Calculated properties

crystal & space group & system & theory & remark & result \\
\hline
decomposition of the AlCl adsorbate to Al and Cl adatoms on copper (111) & - & - & rev-vdW-DF2 & - & stretched Al-Cl bond length in the TS geometry (bond breaking) 3.06 angstrom; magnitude of the imaginary vibrational wavenumber at the saddle point, slab kept rigid 26 1/cm; net atomic Bader charges summed over the adsorbate in the transition state 0.25 e; zero-point energy correction to the forward activation energy -0.03 eV \\
Ti(NH)I(a) → TiI(a) + NH(a), TiN(100), N/Ti termination & - & - & rev-vdW-DF2 & this method missed its lab check & activation energy from the adsorbed reactant 2.60 eV \\
Si & - & arsenic-chlorine pair (As_Si–Cl_i), Cs-symmetric defect, net charge 0 & PBEsol at r2SCAN's lattice & - & Cl–Si bond length at the defect (64-site supercell, single k-point) 2.093 angstrom \\
wurtzite Al0.67Sc0.33N with Ge on 12.5% of the cation sites and compensating vacancies on 4.17% of the cation sites & - & stress-free, one quasi-random Al24Sc16Ge6N48 cell & r²SCAN & the same calculation in r2SCAN+rVV10 missed its lab check & high-frequency dielectric constant perpendicular to the c axis 5.11; ion-clamped dielectric constant parallel to c 5.32 \\
Heusler InCu2Sc & Fm-3m & - & r²SCAN & not checked against measurements & ρλ at constant λ 13.5 ×10⁻¹⁶ Ω m² \\
aqueous N2H6²⁺ & - & singlet, protonated at amine N ×2; ligand, in any protonation state: hydrazine & B3LYP-D4/C-PCM with no outer waters & - & largest harmonic vibrational wave number ν̃ 3409 1/cm \\
N_O in low-density a-InGaZnO4 (4.75 g/cm³) & - & O site, original bond lengths 1.82 Å (Ga), 2.15 Å (In), 2.16 Å (In), Fermi energy at the CBM, relative to ½N2 and ½O2 & r²SCAN & a learned potential made the glass; not checked against measurements, and a related check on crystals missed; one site in one model & defect formation energy, q = -1 4.03 eV \\
gaseous TaO(OH)⁻ & - & anion of: hydroxooxotantalum & ωB97M-V//ωB97X-D3(BJ) & - & ground-state spin multiplicity (2S + 1) 2 \\
SiO2(101) (α-cristobalite, single SiOH: 4.9 nm⁻²) & - & O atom (in C4H11OSi; bonded to C and Si; accepting 2 H bonds from O) of the adsorbed product of the step O-H* + SiMe3(OEt) → O-SiMe2(OEt)* + CH4, coverage = 0.61/nm2 & r2SCAN ΔSCF on r2SCAN+rVV10 geometries & not checked against measurements; the product may have lower forms & core-level O 1s binding-energy shift (relative to O bonded to C and Si in gaseous SiMe3(OEt)) 0.98 eV; initial-state part of the O 1s shift (relative to O bonded to C and Si in gaseous SiMe3(OEt)) 1.82 eV; final-state (screening) part of the O 1s shift (relative to O bonded to C and Si in gaseous SiMe3(OEt)) -0.84 eV \\
SiH2(NEt2)2 adsorbed on hydroxylated monoclinic HfO2(-111), with 2.3 terminal OH and 2.3 bridging OH per nm² & - & molecular adsorption, coverage 0.57 nm⁻² & ωB97M-V//r2SCAN+rVV10 & not checked against measurements & energy of adsorption, negative when adsorption is favorable -1.57 eV \\
β-Si3N4 & P63/m & gold at an interstitial site (Au_i), net spin moment: 1 μB for charge -2, 0 μB for charge -3 & DD-r2SCAN & one charge is never the lowest (negative U) & charge-state transition level (2−/3−) referenced to the VBM 5.74 eV; charge-state transition level (2−/3−) under the CBM 1.21 eV \\
alpha-Al2O3 & R-3c & N on O's site, charge 0, spin 1/2, about C2 symmetry, nucleus: O with 4 Al at 1.86 to 2.02 Å, 2.69 Å from the atom with the most spin, mean of 2 alike & HSE & - & p-orbital spin population in the atom's PAW sphere 0.031 electrons \\